Simulation summary

We ran PBE0-D3(BJ)//ωB97X-D3(BJ) on gaseous CoCl2(OMe2) (name: dichloro(dimethyl ether)cobalt) (remark: not checked against measurements) and found that its IE_v is 9.34 eV, its ionization energy (adiabatic) is 8.91 eV, its vertical electron affinity is 1.28 eV, its adiabatic electron affinity (AEA) with the anion as a loose complex of fragments is 1.80 eV and its VDE (anion optimizes to a loose complex of fragments) is 2.74 eV.